First-principles data

Compound & Space group & Case & Method & Remark & Result \\
\hline
TaNbCo6 & P-6m2 & +2.4% biaxial strain in the (0001) plane & LAK & - & density of states within about 0.2 eV of the Fermi energy 0.821 states/eV per atom \\
beta-Si3N4 & P63/m & started as P63 & PW91 & doubtful: it includes the strain energy of another functional's geometry & total energy with respect to the P63/m structure 0.01 meV per atom \\
hexagonal ordered Ta$_{0.5}$Nb$_{0.5}$C & No. 187 & under uniaxial strain of +3% in the [11-20] direction, other dimensions fixed & DFT-PBEsol & - & calculated band-gap energy 0.00 eV \\
Bi$_2$Te$_2$Se & - & freestanding sheet, under an in-plane biaxial strain of -0.75% & DFT-r2SCAN & - & calculated smallest direct gap 1.495 eV \\